crystal; symmetry; functional; shear modulus G [GPa]; Young's modulus [GPa]; transverse contraction ratio; crystallographic density Dx [g/cc]; hydrostatic bulk modulus [GPa]; elastic anisotropy index Aᵁ
TiTa4B6; Cmmm; DFT (r2SCAN); 235; 556; 0.18; 12; 292; 0.09